- C49 HfSi2 (Cmcm): GGA-PBEsol density of states within about 0.4 eV of the Fermi energy 0.246 states/eV per atom
- RuZrTiN3 (ruthenium zirconium titanium nitride) (P3m1, #156), S on the N site (SN) (next to 3 Ru and 3 Ti), 16.7% S substitution: SCAN density of states within about 0.4 eV of the Fermi energy 0.335 states/eV per atom